DFT results

Formula; Symmetry; Method; Result
ordered Cd₀.₅Zn₀.₅S; #160; GGA-PBE; effective mass of electrons 0.15 m_e
Ba₃Al₂Sn₂; #71; PET-MAD-S 1.6 (machine-learned potential); E_f -0.65 eV per atom